Calculated properties

near-interface V_O–N defect in the SiO2/GaN(1-100) stack, 0.7 Å into the a-SiO2 from interface 1
functional: hybrid DFT (HSE06)
remark: one site in one model
net spin moment, q = -1: 0.00 μ_B
distance from the N atom to its nearest bonded neighbor, Si, in the -1 charge state: 1.687 Å
q_IAO(N), charge state -1: -1.10 e